HSE06 gives B2 In3 Rh6 Sn2 [P-62m] a density of states N(E) averaged over approximately EF ± 0.4 eV of 0.272 states/eV per atom.

r2SCAN predicts that Ba3 O8 Sr3 Zr1 [C2/m] has a density of 5.148 g/cm^3, an average nearest-neighbor distance of 2.393 Å, a unit-cell edge length a of 10.47 Å, a b lattice parameter of 10.48 Å, a c-axis length of 7.328 Å and a β angle of the conventional unit cell of 134.2 °.

PBEsol predicts that Hf1 N1 Zr2 [Cmc21] (remark: without LO-TO splitting) has a highest phonon wavenumber at q = 0 (without LO–TO splitting) of 531 cm^-1.

WC predicts that ordered Cs2Te0.5Se2.5 [Cm] (remark: doubtful: it includes the strain energy of another functional's geometry) has a ΔH_mix relative to Cs2Te3 (Cmc21) and Cs2Se3 (Cmc21) of -26.42 meV/atom.

PBEsol predicts that Co3Ga2Al [P4/mmm] has a V/N of 11.4 Å³/atom.

r2SCAN gives a neutral molybdenum vacancy in C2 Mo1 Ta1 [P-3m1] (36-atom cell, from the pure elements) a formation energy of 4.67 eV.

PBEsol+DMFT predicts that CuFeCoSnGe [Pmma] has a maximum long-time d-shell magnetic moment in the paramagnetic phase of 0.848 μ_B, a maximum instantaneous local moment of a d shell of 1.890 μ_B and a quasiparticle mass enhancement 1/Z of 1.867.

PBEsol gives an antimony atom occupying a magnesium lattice site in Mg2 N3 P1 [Cmc21] (12.5% Sb) a calculated HOMO-LUMO energy gap ΔEHL of 0.385 eV.

r2SCAN gives the (001) surface of ScAgTe2 [P-421m] (18.2 Å film) an E_vac − E_CBM of 4.26 eV.

PBEsol predicts that a neutral O interstitial in ScGa4Al3N8 [Cm] (32-atom cell, from the pure elements) has a formation energy of 0.22 eV.

PBEsol predicts that a hydrogen atom occupying an oxygen lattice site in cubic antiperovskite Ba3SnO (1 in 8) (remark: doubtful) has a M_tot per cell of 0.432 μ_B and a largest atomic spin magnetic moment of 0.006 μ_B.

PBEsol+SOC predicts that Ca4 La1 Sr2 [P3m1] has a density of states N(E) averaged over approximately EF ± 0.4 eV of 1.439 states/eV per atom.

HSE06 gives B2 Ba2 Ca1 Se6 [C2/m] a V/N of 27.8 Å³/atom.

optPBE-vdW predicts that Br1 Cl5 Cs2 K1 Mo1 [I4mm] has a V/N of 32.9 Å³/atom.

PBEsol gives a (010)-oriented La1 N2 surface [C2/c] (8.2 Å film) an E_vac − EF of 2.43 eV.

HSE06 predicts that a (110)-oriented Ba3 Ge2 Zn4 surface [C2/m] (8.2 Å film) has an E_vac − EF of 3.04 eV.